GFN1-xTB (tight binding) gives W₄Se₇Te (space group P3m1) an average electron effective mass of 0.57 m_0.
PBE+D3 predicts that Zn₃CdMg₂O₆ (space group P3m1) has an average electron effective mass of 0.22 m_0.
DFT (r2SCAN) predicts that CuLiCl₂ (space group R3̄m) (at 6 GPa) has an average electron effective mass of 0.42 m_0.
DFT-PBEsol predicts that NbPb₂AlO₆ (space group Pmm2) (at the lattice parameters of ScPb₂NbO₆) (remark: doubtful) has an average electron effective mass of 1.30 m_0.
vdW-DF-cx predicts that Sn₂RbCsBr₆ (space group P4/mmm) has an average electron effective mass of 0.14 m_0.
SCAN gives CdZnO2 (space group P3m1) an average electron effective mass of 0.08 m_0.
DFT-PBE gives LuH3O3 (space group P63) (+3% biaxial strain in the (11-20) plane, other dimensions held) (remark: doubtful: a control may not isolate what it is meant to, or may not be quite as described) an average electron effective mass of 0.45 m_0.
DFT (r2SCAN) gives SnZrSr₂O₆ (space group P4/mmm) an average electron effective mass of 0.33 m_0.
DFT-PBEsol predicts that OsSbSe (space group P2₁/c) ((001) in-plane biaxial strain of +2.4%) (remark: doubtful) has an average electron effective mass of 0.60 m_0.
vdW-DF-cx gives LiSbTe₂ (space group R3̄m) an average electron effective mass of 0.15 m_0.
DFT-PBE predicts that Sb₂AlP₂As (space group P3m1) (remark: doubtful: the gap is so narrow that the bands may be inverted) has an average electron effective mass of 0.42 m_0.
PBEsol+D3 predicts that Al₃Ga₂Sb₅ (space group Cm) ((001) in-plane biaxial strain of -4.5%) has an average electron effective mass of 0.14 m_0.
PW91 gives YTeCl (space group P6₃mc) an average electron effective mass of 0.57 m_0.
r²SCAN+D3(BJ) predicts that MgPbBr₂I₂ (space group Pmm2) has an average electron effective mass of 1.01 m_0.
DFT-PBEsol predicts that SnGeSi₁₀ (space group Cm) ((100) in-plane biaxial strain of -2%) (remark: doubtful: the gap is so narrow that the bands may be inverted) has an average electron effective mass of 0.30 m_0.
In experiments on unstrained SiC (phase not stated), the electron mass is 0.6 m_e (mean value). GFN1-xTB (tight binding) predicts that 19H-SiC (space group P3m1) (+2.4% biaxial strain in the (0001) plane, other dimensions held) has an average electron effective mass of 0.64 m_0.